Computed values

tetragonal Ca2Pd3NiAs4 [P-4m2, No. 115], neutral Ni antisite on the As site (site 2 of 3), 30 atoms per supercell by DFT-LDA -> density of states within about 0.4 eV of the Fermi energy 0.562 states/eV per atom
A15 Mo3Ge, neutral C in an interstitial position, 32 atoms per supercell by GGA-PBEsol -> density of states within about 0.4 eV of the Fermi energy 0.526 states/eV per atom
tetragonal GeSc2Te4 (100) surface [I-4m2, No. 119], 8.8 Å thin film by DFT-LDA -> VBM depth below vacuum 5.10 eV
rhombohedral Cd2HgO3 (10-10) surface [R-3m, No. 166], 5.9 Å thin film by HSE06 hybrid DFT -> electron affinity (EA) 4.64 eV
orthorhombic Ca2CuO3 (dicalcium cuprate) [Immm, No. 71], Cd dopant on a Ca site, sublattice concentration 1/10 by GGA-PBEsol -> density of states within about 0.4 eV of the Fermi energy 0.130 states/eV per atom
PuZn2 [Fd-3m] by r2SCAN meta-GGA -> magnetization M 1.85 μB/atom
ScNi2Cu4 [I4/mmm], (101) surface, 7.4 Å film by HSE06 hybrid DFT (remark: doubtful: it includes the strain energy of another functional's geometry) -> E_surf 1.65 J m⁻²
gersdorffite (nickel sulfarsenide) [P2_13, No. 198], neutral S antisite on the Ni site, 24 atoms per supercell by r2SCAN meta-GGA -> density of states within about 0.4 eV of the Fermi energy 0.468 states/eV per atom